DFT results

When a neutral silicon vacancy in CaCu2SiS4 (space group I-42m, #121) (32-atom cell) is calculated with r²SCAN, the net magnetic moment of the simulation cell (spin only) is 4 μ_B and the maximum local spin moment is 0.224 μ_B. When Au2AgIn2Sn (space group P-4m2, #115) is calculated with LDA (remark: doubtful), the DOS near EF (about ±0.4 eV) is 0.393 states/eV per atom. We ran PBEsol on palladium-site manganese (next to 1 Bi, 7 Pd and 3 Se) in Pd4BiSe (space group C2/m, #12) (1 in 16) and found that its substitutional energy is 0.36 eV. We ran r²SCAN+SOC on a neutral Pt-on-Bi antisite (next to 1 Bi and 3 Pd) in PtPd3Bi8 (space group R-3) (24-atom cell) and found that its DOS near EF (about ±0.4 eV) is 0.484 states/eV per atom. We ran PBEsol on a (110)-oriented surface of Zr2Ag3 (space group I4/mmm, #139) (4.7 Å film) and found that its DOS near EF (about ±0.2 eV) is 0.858 states/eV per atom. We ran HSE06 on the (11-20) surface of CuGeAsS (space group R3m) (3.8 Å film) and found that its IP is 5.77 eV. When a neutral Ge-on-Ti antisite in TiGe3O8 (space group P2/m) (48-atom cell, from the pure elements) is calculated with HSE06 (remark: doubtful: it includes the strain energy of another functional's geometry), the E_form is 4.71 eV. We ran LDA on a (010)-oriented surface of AgGaSTe (space group Cc, #9) (4.2 Å film) and found that its IP is 5.81 eV. We ran AM05 on Bi substituting for Ti in NiCr2TiO6 (space group R3) (1 in 4) (remark: doubtful: it includes the strain energy of another functional's geometry) and found that its substitutional energy is 7.25 eV. We ran HSE06 on Co substituting for Ag in LaAgSeTe (space group P21/c) (25% Co) and found that its calculated largest gap near EF is 0.953 eV, its calculated energy of the lowest unoccupied state relative to the highest occupied state is 0.953 eV, its net magnetic moment of the simulation cell (spin only) is 2 μ_B and its maximum local spin moment is 1.946 μ_B. We ran PBEsol on a neutral Mn interstitial in LaMn4Al8 (space group I4/mmm) (26-atom cell) (remark: not the ground state; doubtful) and found that its maximum change in position of a host atom is 0.465 Å. We ran PBEsol on a (11-20)-oriented film of BaRhTeO6 (about 8 Å thick (on the ordered crystal's own axes)) and found that its unit-cell parameter a is 5.753 Å, its lattice parameter b is 9.062 Å, its ⟨dNN⟩ is 1.974 Å and its z_max − z_min of the atomic positions is 7.238 Å.